Simulation summary

Compound	Space group	Theory	Remark	Energy of mixing from EuS and EuSe in the Fm-3m structure [meV/atom]
Eu4Se3S	Pm-3m	PW91	doubtful: it includes the strain energy of another functional's geometry	12.42
Eu2SeS	P4/mmm	GGA-PBE	doubtful: it includes the strain energy of another functional's geometry	16.15